DFT results

PET-OMat-S (machine-learned potential) run on ZrZn in Pm-3m finished: aggregate compressional wave velocity VP = 4.722 km s⁻¹, transverse acoustic velocity vT in polycrystalline form = 2.345 km s⁻¹, elastic Debye temperature θD = 295.6 K
PBE run on WIr in Pm-3m, on the lattice of WAg finished: N(E) within ~0.2 eV of EF = 1.789 states/eV per atom, ⟨vF⟩ = 4.077 10⁵ m/s